Computed values

PBE gives a trigonal NbLiO<sub>3</sub>(11-20) slab (10.3 Å thick) (remark: doubtful: it includes the strain energy of another functional's geometry) an E<sub>surf</sub> of 0.94 J/m².
r2SCAN gives a tetragonal MoGeSi(110) slab (space group I4mm) (4.6 Å thick) an E<sub>surf</sub> of 1.96 J/m².
PBEsol gives the (11-20) surface of Ti4C3N (space group R-3m) (7.6 Å film) an E<sub>surf</sub> of 3.74 J/m².
PET-OMAD-S (machine-learned potential) predicts that a (11-20) slab of trigonal tantalum tungsten nitride (TaWN<sub>2</sub>) (space group P3m1) (6.1 Å thick) has an E<sub>surf</sub> of 1.41 J/m².
PBEsol+U predicts that the (001) surface of Ba2CuO3 (space group Immm) (6.5 Å film) (remark: doubtful: it includes the strain energy of another functional's geometry) has an E<sub>surf</sub> of 0.45 J/m².
PBE gives a (100) slab of monoclinic MoReNi<sub>4</sub> intermetallic (space group C2/m) (15.3 Å thick) an E<sub>surf</sub> of 2.50 J/m².
MACE-MPA-0 (machine-learned potential) predicts that an orthorhombic Li<sub>2</sub>HOI(001) slab (space group Pnma) (9.7 Å thick) has an E<sub>surf</sub> of 0.21 J/m².
PBEsol gives the (110) surface of fcc Ca (space group Fm-3m) (7.8 Å film) (remark: doubtful: it includes the strain energy of another functional's geometry) an E<sub>surf</sub> of 0.57 J/m².
LDA gives a (11-20) slab of trigonal cadmium manganese telluride (CdMnTe<sub>2</sub>) (space group P-3m1) (6.1 Å thick) an E<sub>surf</sub> of 0.53 J/m².
PBE predicts that a (110) slab of schiavinatoite (BNbO<sub>4</sub>) (4.4 Å thick) (remark: doubtful: it includes the strain energy of another functional's geometry) has an E<sub>surf</sub> of 1.12 J/m².
PBE gives a Cu3Au-type Cu<sub>3</sub>Pd(111) slab (4.3 Å thick) an E<sub>surf</sub> of 1.37 J/m².
PET-OMAD-S (machine-learned potential) gives a (100) slab of monoclinic HfZrAu<sub>4</sub> intermetallic (space group C2/m) (17.4 Å thick) an E<sub>surf</sub> of 1.63 J/m².